Calculated properties

## CuCdSn2O4 (Amm2)
DFT-HSE06 results
largest atomic spin magnetic moment: 0.690 Bohr magnetons

## K6MnO4 (P63mc), antiferromagnetic order between adjacent (0001) planes
vdW-DF-C09 results
largest atomic spin magnetic moment: 4.052 Bohr magnetons

## Fe2SbTe (P-6m2)
DFT-HSE06 results
largest atomic spin magnetic moment: 2.525 Bohr magnetons

## CdCr2P2O10 (Fddd)
PBE+U results
largest atomic spin magnetic moment: 2.550 Bohr magnetons